First-principles data

[rVV10] Hf2TaS4Se2 in P-3m1, Cl substituting for S (site 2 of 2), 1 in 16: energy of substitution = 0.00 eV
[BEEF-vdW] hexagonal Pt2SnSi2 in P6_3/mmc, #194, As-on-Sn substitution (AsSn), substitution level 1/8: energy of substitution = 0.75 eV
[LDA] cubic MnCo2 in Fd-3m, #227, Fe-on-Mn substitution (FeMn), substitution level 1/8 (remark: doubtful: it includes the strain energy of another functional's geometry): energy of substitution = -0.26 eV
[r²SCAN+rVV10] tetragonal FeF3 in I4_1/amd, #141, Mn-on-Fe substitution (MnFe), substitution level 1/8: energy of substitution = -0.87 eV